Computed values

compound	space group	method	calculated band gap E_g less the depth of the STH state [eV]
lead molybdenum oxide (PbMoO4)	P2_13	derived from HSE06, and from the study of self-trapping (r2SCAN, with the carrier's self-interaction removed)	3.17
PbF2	Fm-3m	derived from HSE06, and from the study of self-trapping (r2SCAN, with the carrier's self-interaction removed)	2.73
cesium scandium iodide (Cs3Sc2I9)	P6_3/mmc	derived from HSE06, and from the study of self-trapping (r2SCAN+rVV10, with the carrier's self-interaction removed)	1.67